{"compound": "willemite-II Si₃N₄", "method": "revPBE+D3(BJ)", "remark": "doubtful: it includes the strain energy of another functional's geometry", "energy difference ΔE with respect to the P63/m phase [meV/atom]": 56.01}